Q: What does MS-PBEl give for hexagonal-diamond germanium (+1.5% equibiaxial strain in (11$\bar{2}$0))?
A: The half-trace of the in-plane stress tensor (compression negative) is 2.350 GPa.

Task: estimate the vdW-DF2 result for Zr$_{2}$VS$_{4}$Se$_{2}$ [No. 8].
Answer: net magnetization 0.1 μ_B/atom

Q: What does SevenNet-l3i5 (machine-learned potential) give for Cu2HgSnTe4 [Aem2]?
A: The Hill shear modulus is 13.94 GPa, the Young's modulus (Voigt–Reuss–Hill average) is 37.61 GPa, the maximum zone-centre vibrational frequency of the computational cell is 169.2 cm⁻¹, the E − E(I$\bar{4}$2m ordering) is 9.567 meV/atom, the VRH Poisson's ratio is 0.349 and the polycrystalline longitudinal sound velocity is 3.063 km s⁻¹.

Q: What does rVV10 give for GaNCl [C2/m] (remark: doubtful)?
A: The average electron effective mass is 1.15 m_0.

Task: estimate the DFT (LDA) result for YPd$_{2}$Al$_{3}$ [No. 191].
Answer: theoretical energy gap 0.0 eV

Q: What does DFT-HSE06 give for SrHfN2O8 [P-3]?
A: The theoretical energy gap is 5.6 eV.

Task: estimate the DFT (LDA) result for Mg$_{2}$Ni$_{2}$Al [No. 71].
Answer: DOS within ~0.2 eV of E$_{F}$ 0.439 states/eV per atom

Task: estimate the BEEF-vdW result for C$_{4}$H$_{10}$Br$_{2}$CuN$_{10}$ [No. 2].
Answer: highest spin moment of any atom 0.485 μ_B